* IrPt (space group P4/nmm), neutral Pt vacancy, 32-atom cell, Pt-rich: HSE (remark: doubtful: it includes the strain energy of another functional's geometry) defect formation energy 1.49 eV